| compound | space group | case | theory | result |
|---|---|---|---|---|
| orthorhombic Zr<sub>2</sub>VRu<sub>3</sub>Si<sub>3</sub> | Amm2 | - | DFT (PBEsol) | maximum first-shell Zr–neighbour separation r<sub>max</sub> 3.003 angstrom |
| orthorhombic HZO | Pban | +1% isotropic strain within the (100) plane | DFT (PBE) | maximum first-shell Zr–neighbour separation r<sub>max</sub> 2.078 angstrom; relative change in the (100) interplanar spacing -0.393 % |
| monoclinic zirconia | - | +2.4% uniaxial strain parallel to [100] | DFT (PBEsol) | maximum first-shell Zr–neighbour separation r<sub>max</sub> 2.264 angstrom; mean transverse normal strain -0.603 % |
| orthorhombic SiZr<sub>2</sub>GeO<sub>8</sub> | Pmm2 | - | PBE+D3(BJ) | maximum first-shell Zr–neighbour separation r<sub>max</sub> 2.018 angstrom |
| orthorhombic ZrMoIr<sub>2</sub>Si<sub>2</sub> | Pmc2<sub>1</sub> | at a pressure of 4 GPa | DFT (r2SCAN) | maximum first-shell Zr–neighbour separation r<sub>max</sub> 3.400 angstrom; change in cell volume -1.565 % |
| monoclinic HfZrS<sub>2</sub>Se<sub>2</sub> | Pm | +1.6% uniaxial strain parallel to [010] | PBE+D3(BJ) | maximum first-shell Zr–neighbour separation r<sub>max</sub> 2.700 angstrom; mean transverse normal strain -0.296 % |
| B33 CuZr | - | +2% uniaxial strain parallel to [001] | DFT (PBEsol) | maximum first-shell Zr–neighbour separation r<sub>max</sub> 3.320 angstrom; mean transverse normal strain -0.650 % |
| monoclinic ZrTi<sub>7</sub>N<sub>4</sub> | Cm | -1% isotropic strain within the (001) plane | DFT (PBEsol) | maximum first-shell Zr–neighbour separation r<sub>max</sub> 2.177 angstrom; relative change in the (001) interplanar spacing 1.032 % |